Simulation summary

crystal & symmetry & theory & density [g/cm^3] & energy above the convex hull of competing phases [meV/atom] & cohesive energy per atom [eV atom⁻¹] \\
\hline
tetragonal Rb$_2$AgF$_5$ & P4/mmm, #123 & r²SCAN & 3.89 & 5 & 3.25 \\